With PBEsol, we obtain for diffusion of the Al self-interstitial along the Σ5 (210)[001] symmetric tilt grain boundary in L12 Al3Sc (remark: not checked against measurements) an energy of the defect at the boundary minus that of the same defect in bulk Al3Sc of -2.93 eV.
With DLPNO-CCSD(T)/CBS//B3LYP-D4 plus ωB97M-V/SMD solvation, we obtain for the aqueous cleavage of the Si-Cl bond of Si(OSiH3)(OH)2-Cl (a cluster model of SiO2 with leftover Cl) by acid hydrolysis with H3O⁺ (3 further explicit waters, etchant at 1 mol/L, associative path) (remark: this method missed its lab check; the change with temperature is unreliable; probably too high, as the hydronium must stay beside the bond) a log10 of the Eyring rate constant per bond (s⁻¹) at 80 °C and 1 M etchant of 0.4 and a log10 of the Eyring rate constant per bond (s⁻¹) at 160 °C and 1 M etchant of 0.7.
With r2SCAN, we obtain for an O atom (bonded to 3 Ga; 3.67 Å from the defect) at interstitial H (charge -1; as a hydroxyl; nearest metals Ga at 2.3 Å, Ga at 2.5 Å, Ga at 2.6 Å, Zn at 3.1 Å and Zn at 3.1 Å) in amorphous oxide of Ga and Zn in the atomic ratio 1:2 (remark: not checked against measurements; a learned potential made the glass; metals trap two of the electrons, and in HSE06 such forms are almost never as stable as charge +1; without the cell's charged background, about 0.2 eV higher per unit of positive charge; with the core hole its sign may differ) an initial-state O 1s core-level binding energy shift relative to the O average in the defect-free film of -0.06 eV and an O 1s BE shift (initial state only, same atom, defective minus pristine) of -0.03 eV.
With ωB97M-V//ωB97X-D3(BJ), we obtain for the gas-phase ligand exchange Pt(MeCp)(CH3)3 + Si2H6 → PtH(MeCp)(CH3)2 + CH3SiH2SiH3 (remark: not checked against measurements; part of the path wasn't followed, so the barrier may be higher) a ΔH‡(298 K) relative to separated reactants on the singlet surface of 138.7 kJ mol⁻¹.